## pristine cobalt (0001) substrate, surface Co atom (bonded to 9 Co, and to Cl of the adsorbate; level with the adsorbate-free surface's top heavy atom; one of 3 alike) beside the adsorbed product of the step SiCl4 → SiCl3* + Cl*, coverage 1.19 per nm²
PBEsol ΔSCF on r²SCAN+rVV10 geometries results
remark: its lab check passed, but had no case like this; the product may have lower forms; about the mean of a spin-split line
Co 2p3/2 BE shift from the substrate signal: -0.23 eV

## pristine aluminum (111) substrate, Co atom (in C6H5CoO; bonded to 6 C, and to 3 Al of the surface) of the adsorbed product of the step CoCp(CO)2 → Co(C5H5)(CO)* + CO*, coverage 0.91 per nm²
RPBE ΔSCF on r²SCAN+rVV10 geometries results
remark: not checked against measurements; the product may have lower forms; less sure for a transition metal in a compound
core-level Co 2p3/2 binding-energy shift (relative to Co bonded to 7 C in gaseous CoCp(CO)2, after adding the adsorbate-free surface's work function): -3.20 eV